First-principles data

optB86b-vdW predicts that WNbSe₂Te₂ (P3m1) has a density of states within about 0.2 eV of the Fermi level of 0.558 states/eV per atom. DFT (PBEsol) predicts that Bi₂CaO₆ (P-31m) (-0.5% isotropic strain within the (0001) plane) has an energy relative to the unstrained cell of 0.519 meV/atom and a mean in-plane stress, positive in tension of -1.138 GPa. r2SCAN meta-GGA gives Al5Sb3Se3 (Pmm2) a mean electron effective mass of 0.25 m_e. r2SCAN meta-GGA gives AlMoTi₂ (Fm-3m) a phonon-limited resistivity at 300 K of 35.4 μΩ cm.